Within r²SCAN, an O atom (bonded to 2 Ga and 1 Zn; 2.58 Å from the defect) at interstitial H (charge -1; as H on metal; nearest metals Zn at 1.7 Å, Zn at 1.9 Å, Zn at 2.1 Å, Ga at 2.7 Å and Zn at 2.7 Å) in amorphous InGaZnO4 of low density (5.53 g/cm³) (remark: such values missed their lab check; a learned potential made the glass; usually not the lowest form at this charge) is found to have a quadrupole coupling C_Q of ¹⁷O of 5.79 MHz and a field-gradient asymmetry η of 0.48.